First-principles data

With rVV10, we obtain for tetragonal carbon disulfide (space group P4_2/mnm, No. 136) (at 0.5 GPa) a volume of 24.2 Å^3/atom.